First-principles data

At the r2SCAN+rVV10 level, CuMgIn2Te4 (I-42m) shows a formation energy of -0.41 eV/atom.
At the r2SCAN+rVV10 level, Fr2KYAt6 (Fm-3m) shows a formation energy of -1.44 eV/atom.
According to r2SCAN, TaVWMo3 (P21/m) has a formation energy of -0.09 eV/atom.
At the r2SCAN level, VW (P4/nmm) shows a formation energy of -0.06 eV/atom.
According to r2SCAN, Sr2CaRhO6 (Fm-3m) has a formation energy of -2.19 eV/atom.
At the r2SCAN level, Sc2Mg2Ni3 (R-3m) shows a formation energy of -0.28 eV/atom.
At the r2SCAN+U level, LiScVF6 (P42nm) shows a formation energy of -3.60 eV/atom.
At the r2SCAN+rVV10 level, Cs3Sr2CaBr9 (P-3m1) shows a formation energy of -2.26 eV/atom.
According to r2SCAN, NiZn2 (Pnma) has a formation energy of -0.19 eV/atom.
According to r2SCAN, NbRhIr2 (P4/mmm) has a formation energy of -0.65 eV/atom.
According to r2SCAN, La3Pd2B2N3 (I4/mmm) has a formation energy of -1.21 eV/atom.
According to r2SCAN, BaCaAg2In2 (P-3m1) has a formation energy of -0.43 eV/atom.